Calculated properties

planar-constrained hexagonal h-GaN with 8.33% of the cations replaced by Gd, pinned to the wurtzite polymorph's (0001) surface mesh, biaxial in-plane strain of +3%, cation disorder from a single Ga44Gd4N48 SQS / HSE06 on r²SCAN+rVV10 geometries (remark: not checked against measurements; 4f levels left out) / highest filled level relative to the wurtzite film's (aligned at the anions): 0.39 eV / lowest empty level relative to the wurtzite film's (aligned at the anions): 0.27 eV
polar orthorhombic (Pca21) HfO2 with uncompensated vacancies on 6.25% of the O sites, stress-free, Hf32O60 cell, uniform polarization reversal through the tetragonal structure / r²SCAN+rVV10 / mean travel of the anions relative to the cations: 0.637 Å / effective charge of an anion over its travel: -1.94 e
the gas-phase dissociative ionization e⁻ + LaCl3(PH3) → LaCl2(PH3) + Cl⁺ + 2 e⁻ / PBE0-D3(BJ)//ωB97X-D3(BJ) (remark: not checked against measurements) / thermochemical threshold energy at 0 K: 18.31 eV
Si(100)-p(2×2) (clean, buckled dimers), surface Si atom (bonded to 3 Si, and to Cl of the adsorbate; 0.3 Å below the adsorbate-free surface's top heavy atom; one of 2 alike) beside reacted MoOCl4 (split into Cl2MoO (on Si) and 2 × Cl (on Si)), coverage = 0.85/nm2 / r²SCAN on r²SCAN+rVV10 geometries (remark: other products may be lower) / Bader charge of Si (ground state): 0.71 e / Bader charge of Si (with the core hole, counting its charge): -0.51 e / range of the initial-state Si 2p3/2 shifts over the like atoms (highest less lowest): 0.21 eV
gaseous Mo(SiH2Cl)Cl3 / r²SCAN-D4//ωB97X-D3(BJ) (remark: the singlet is spin-contaminated, so the true gap may be twice this) / energy of the singlet relative to the triplet: 37.8 kJ/mol
Br atom elimination from GaHBr upon gas-phase electron capture to leave the GaH⁻ anion / PBE0-D3(BJ)//ωB97X-D3(BJ) (remark: not checked against measurements) / thermochemical threshold energy at 0 K: 2.28 eV
cubic elemental rhodium (Rh) (Fm-3m), A step (close-packed, with a square microfacet) on the (111) surface, mean for Rh atoms coordinated by 9 atoms within 3.20 Å, non-reconstructed (557) vicinal with single-height steps separating terraces of width 13.1 Å / DFT (PBEsol) / outward displacement from the bulk site (normal to the vicinal surface): -0.06 Å / mean change in its bond lengths from the bulk: -0.7 % / centre of its occupied d states (relative to the Fermi level): -2.58 eV
2×1-reconstructed Si(001), otherwise H-terminated, reaction PH3(g) → PH2* + H* (dissociative adsorption; PH2 goes to the Si atom and H to the Ge atom) at the two atoms of one dimer (bare Si and bare Ge), slab model with a 2.36 nm² lateral cell / rev-vdW-DF2//r²SCAN+rVV10 (remark: not checked against measurements) / adsorption energy before reaction (negative if bound): -1.06 eV / reaction energy (from the separated reactants to the product): -1.83 eV
amorphous In-Zn-O with In:Zn = 1:3, In atom (neighbours O at 2.08, 2.08, 2.09 and 2.09 Å; nearest metal Zn at 3.08 Å; 4.33 Å from the defect) at an O vacancy (charge +1; the missing O was bonded to 1 In and 3 Zn; nearest metals In at 1.9 Å, Zn at 2.0 Å, Zn at 2.1 Å, Zn at 2.3 Å and Zn at 3.4 Å) / r2SCAN meta-GGA (remark: not checked against measurements; a learned potential made the glass; it may ionize in a larger cell; this method's Ga and In couplings were 30 to 70% too small in two measured radicals; the isotropic part lacks core polarization; this form is never the stable one in HSE06) / isotropic ¹¹⁵In hyperfine coupling: 130 MHz / principal ¹¹⁵In hyperfine value (smallest in size): 128 MHz / principal ¹¹⁵In hyperfine value (middle in size): 129 MHz / principal ¹¹⁵In hyperfine value (largest in size): 132 MHz
amorphous InGaZnO4, O atom (neighbours Zn at 1.88 Å (which has 4 O), Zn at 1.98 Å (3 O), Zn at 2.04 Å (4 O), In at 2.49 Å (6 O); 2.61 Å from the defect) at an O vacancy holding one H (charge +1; as H on metal; the missing O was bonded to 1 In and 3 Zn; nearest metals Zn at 1.8 Å, Zn at 2.0 Å, In at 2.2 Å, Zn at 2.6 Å and Ga at 3.3 Å) / LAK ΔSCF on r²SCAN geometries (remark: not checked against measurements; a learned potential made the glass; without the cell's charged background, about 0.2 eV higher per unit of positive charge) / core-level O 1s binding-energy shift (relative to its element's mean in the defect-free film): -0.21 eV
Pca2_1 Hf0.5Zr0.5O2 (101) slab in vacuum (8 cation layers), polar axis c, Hf and Zr in alternate planes, at -3% biaxial strain, with 1 × (OH⁻ added on the positive face and H⁺ added on the negative face) per 35 Å² cell / r²SCAN+rVV10 (remark: not checked against measurements) / mean cation Bader charge in cation layer 7 (counted from the polarization's positive face): 2.65 e / mean cation Bader charge in cation layer 8 (counted from the polarization's positive face): 2.60 e
oxygen vacancy in amorphous In–Ga–Zn–O (In:Ga:Zn = 4:1:1), 174-atom supercell, sample 3 / r²SCAN + transition-state theory (remark: a learned potential made the glass; not checked against measurements) / activation energy of the defect's diffusivity (charge +2, 100 to 400 °C): 1.14 eV / log10 of the diffusivity's Arrhenius prefactor in cm²/s (charge +2, 100 to 400 °C): -2.4